[r2SCAN] Co2Sb3 (R-3c), neutral Sb self-interstitial, supercell size: 30 atoms: largest shift of a host atom = 0.334 Å
[r2SCAN] Hf3B2Bi (P63/mmc), neutral Hf self-interstitial, supercell size: 36 atoms: largest shift of a host atom = 0.943 Å
[r2SCAN+rVV10] W2Mo2S5Te3 (P3m1), neutral O interstitial, 48-atom cell (remark: doubtful: the cells may differ in a second way, such as a distortion that only some of them made, so their differences needn't come from the stated change): largest shift of a host atom = 1.585 Å
[r2SCAN] Pd2AuAgSn4 (P-3m1), neutral C interstitial, 32-atom cell: largest shift of a host atom = 0.889 Å
[r2SCAN] Sn4GeTe5 (C2/m), neutral O interstitial, 30-atom cell: largest shift of a host atom = 0.537 Å
[r2SCAN] K3MnH5 (I4/mcm), neutral Mn self-interstitial, supercell size: 36 atoms (remark: not the ground state): largest shift of a host atom = 1.278 Å
[r2SCAN] MoAl12 (Im-3), neutral Al interstitial, 52-atom cell: largest shift of a host atom = 0.446 Å
[r2SCAN] double perovskite Sr2CoNbO6 (Fm-3m), neutral interstitial Li atom, supercell size: 40 atoms (remark: doubtful: the cells may be in different spin or electronic states, so their differences needn't come from the stated change): largest shift of a host atom = 0.369 Å
[r2SCAN] La3RhIn3Sn2 (P31m), neutral interstitial He atom, supercell size: 27 atoms: largest shift of a host atom = 0.212 Å
[r2SCAN] Rb2LiCdF6 (Fm-3m), neutral Rb self-interstitial, supercell size: 40 atoms: largest shift of a host atom = 0.649 Å
[r2SCAN] RhPt2Zn4 (I4/mmm), neutral Pt interstitial, 28-atom cell: largest shift of a host atom = 0.086 Å
[HSE06] Zn6S5Se (C222), neutral Se self-interstitial, supercell size: 24 atoms: largest shift of a host atom = 1.119 Å
[r2SCAN] ordered Ba0.5Sr0.5Mg2 (F-43m), neutral Ba self-interstitial, supercell size: 24 atoms: largest shift of a host atom = 1.486 Å
[r2SCAN] Ga3BN2As2 (Cm), neutral As self-interstitial, supercell size: 32 atoms: largest shift of a host atom = 0.968 Å
[r2SCAN] cubic Laves phase YbFe2 (Fd-3m), neutral Yb vacancy, supercell size: 24 atoms: largest shift of a host atom = 0.581 Å
[r2SCAN] GaAl6As6Sb (R3m), neutral interstitial H atom, supercell size: 42 atoms: largest shift of a host atom = 0.414 Å
[r2SCAN] TaCr3Al2C2 (P3m1), neutral O interstitial, 32-atom cell: largest shift of a host atom = 0.087 Å
[r2SCAN] La6P3As2Bi (C2/m), neutral Xe interstitial, 36-atom cell: largest shift of a host atom = 2.776 Å
[r2SCAN] ZrTi3NbN5 (R3m), neutral Nb-on-Ti antisite (site 1 of 3), 40-atom cell (remark: doubtful: the cells may differ in a second way, such as a distortion that only some of them made, so their differences needn't come from the stated change): largest shift of a host atom = 0.130 Å
[r2SCAN] Al2NP (Pmn21), neutral N self-interstitial, supercell size: 32 atoms: largest shift of a host atom = 0.424 Å
[r2SCAN] Ca2MgZnBi4 (I-4m2), neutral interstitial O atom, supercell size: 32 atoms: largest shift of a host atom = 0.663 Å
[r2SCAN] K3ZrTa2O9 (P-3m1), neutral O self-interstitial, supercell size: 45 atoms: largest shift of a host atom = 0.660 Å
[r2SCAN] Y2ScCu3 (P4/mmm), neutral Y vacancy, supercell size: 24 atoms: largest shift of a host atom = 0.858 Å
[r2SCAN] Sr8PtBi5 (I-4), neutral Sr self-interstitial, supercell size: 28 atoms: largest shift of a host atom = 0.823 Å
[r2SCAN] Cs2AgFeCl6 double perovskite, neutral Ag self-interstitial, supercell size: 40 atoms (remark: not the ground state): largest shift of a host atom = 1.387 Å
[r2SCAN] CoCuSnBi (P3m1), neutral Bi interstitial, 36-atom cell: largest shift of a host atom = 2.562 Å
[r2SCAN] SrCu3 (C2/m), neutral N interstitial, 36-atom cell: largest shift of a host atom = 0.325 Å
[r2SCAN] Ba2Rh (P42/mnm), neutral interstitial O atom, supercell size: 24 atoms: largest shift of a host atom = 0.341 Å
[PBEsol] MnAu9Ag2 (P4/mmm), neutral H interstitial, 24-atom cell (remark: not the ground state): largest shift of a host atom = 0.068 Å
[r2SCAN] Sr6NbO8 (Fm-3m), neutral O vacancy (5-fold site), supercell size: 30 atoms: largest shift of a host atom = 0.123 Å
[r2SCAN] Ca2CrPO7 (Cm), neutral F interstitial, 33-atom cell: largest shift of a host atom = 1.176 Å
[r2SCAN] Ga4Al4NP7 (Cm), neutral interstitial O atom, supercell size: 32 atoms: largest shift of a host atom = 0.545 Å